Calculated properties

Crystal	Space group	Method	Energy offset between the first and second valence bands [eV]
C6H8B2O4	P-1	r2SCAN+rVV10	0.41
potassium calcium magnesium fluoride K3CaMg2F9	P-3m1, No. 164	DFT (r2SCAN)	0.00
cesium rubidium thallium chloride CsRb2TlCl4	P2/m, No. 10	r2SCAN+rVV10	0.59
lithium samarium erbium selenide Li4SmEr3Se8	R-3m, No. 166	DFT (r2SCAN)	0.02